Simulation summary

HSE06 on r2SCAN geometries run on single interstitial Ru atom in a-Hf2Si2O5N2, +1 charge state, average over supercells (remark: not checked against measurements; a learned potential made the glass; a lower path may be missing; an electronic state is unsure) finished: barrier for 10 Å migration out of its deepest site = 2.41 eV
r2SCAN+rVV10 on r2SCAN geometries run on single interstitial Ir atom in a-ZrSiO4, +1 charge state, average over supercells (remark: not checked against measurements; a learned potential made the glass) finished: barrier for 10 Å migration out of its deepest site = 2.45 eV
r2SCAN+rVV10 on r2SCAN geometries run on single interstitial Zn atom in a-Nb2O5, +2 charge state, average over supercells (remark: not checked against measurements; a learned potential made the glass) finished: barrier for 10 Å migration out of its deepest site = 1.15 eV
DD-PBE0 on r2SCAN geometries run on single interstitial Ni atom in a-GeS2, 0 charge state, average over supercells (remark: not checked against measurements; a learned potential made the glass; the guest binds to a flaw of the glass in some cells; charge or spin leaves the guest in some cells) finished: barrier for 10 Å migration out of its deepest site = 1.63 eV